Simulation summary

crystal; system; functional; longest distance from Gd to its first shell of neighbours [Å]; mean transverse strain [%]
fergusonite gadolinium niobate; +2% strain applied along the [010] axis; DFT-PBEsol; 2.459; -0.431